First-principles data

- Be3 Te4 Zn1 in P-43m, B substituting for Be (B_Be), 8.33% B-doped: PBEsol (remark: doubtful: the moment doesn't fit the electron count, so bands are partly filled on this k-mesh) M_tot per cell 0.857 Bohr magnetons, highest spin moment of any atom 0.191 Bohr magnetons
- Cr1 Hf1 N3 Nb1 in C2/m: PBEsol (remark: not the ground state) magnetization M 0.34 μ_B/atom